Simulation summary

CsLiSe [P4/nmm]
functional: GW (G₀W₀@PBE)
theoretical energy gap: 3.87 eV

MgPdNiIn [F-43m]
functional: DFT-PBEsol
average DOS within approximately ±0.2 eV of the Fermi level: 0.492 states/eV per atom
Fermi-surface average of vF: 7.138 10⁵ m/s
G_Hill: 33.15 GPa
Young's modulus (Voigt–Reuss–Hill average): 91.25 GPa
elastic modulus C11: 134.4 GPa
elastic modulus C12: 117.4 GPa

AgAl₂S₃I [Cm], on the lattice of AgGa2S3I
functional: DD-r2SCANH
theoretical minimum direct energy gap: 3.730 eV

Al₃N₂As [I-4m2]
functional: SG4
average DOS within approximately ±0.2 eV of the Fermi level: 0.198 states/eV per atom

Fe₃MnB₂ [Fmm2]
functional: DFT-PBEsol
formation enthalpy: -0.39 eV per atom

NiZn2Si [I-4m2], on the lattice of NiCu2Si
functional: DFT-PBEsol
remark: without LO-TO splitting
maximum zone-center phonon frequency (no LO-TO splitting): 326 cm-1

MoN₂ [P6₃/mmc], at 15 GPa
functional: DFT-HSE06
theoretical energy gap: 1.75 eV

Al₅P₃Se₃ [Pmm2]
functional: HSEsol
theoretical minimum direct energy gap: 1.716 eV

face-centered cubic Pd
functional: DFT-r2SCAN
average DOS within approximately ±0.2 eV of the Fermi level: 2.169 states/eV per atom
Fermi-surface average of vF: 2.900 10⁵ m/s
Drude ħω_p (rms average over x, y and z): 7.279 eV
bulk resistivity × MFP, directional mean: 4.497 10⁻¹⁶ Ω m²
expt.: plasma energy 5.5 eV

Ti₂GaP [Cmcm], on the lattice of Zr2GaP
functional: DFT-r2SCAN
average nearest-neighbor distance: 2.531 Å
average distance from the Ti site to its first coordination shell: 2.759 Å

HfZr3Au2 [P4mm]
functional: PET-OMat-S (machine-learned potential)
remark: without LO-TO splitting
maximum zone-center phonon frequency (no LO-TO splitting): 194 cm-1

Sr₃Mg₃N₂Sb₂ [Fmmm]
functional: PET-OMat-S+D3(BJ) (machine-learned potential)
elastic Debye temperature θD: 367.3 K

MgCd₃SeTe₃ [R3m]
functional: DFT-PBEsol
formation enthalpy: -0.56 eV per atom

TeS2 [C2], +1.2% biaxial strain in the (100) plane
functional: rev-vdW-DF2
remark: doubtful: it relaxed to a cell whose proportions differ from the given one's by over 8%
strain energy Es: 1.087 meV/atom
half-trace of the in-plane stress tensor (compression negative): 0.579 GPa

L12 FePd3 [Pm-3m], at 5 GPa
functional: WC
average DOS within approximately ±0.2 eV of the Fermi level: 0.925 states/eV per atom
Fermi-surface average of vF: 2.963 10⁵ m/s
spin polarisation near the Fermi level: -49.16 %
highest spin magnetic moment among all atomic sites: 3.300 Bohr magnetons
expt.: FePd3 (Cu3Au type, Pm-3m) at ambient pressure: ordered moment 2.7 μB (for Fe)

CdI₂ [R-3m]
functional: TPSS
theoretical energy gap: 2.27 eV
expt.: CdI2 (phase not stated): band gap 3.48 eV